According to PBEsol, MgSnO3 in C2/m has an average electron effective mass of 0.28 m₀.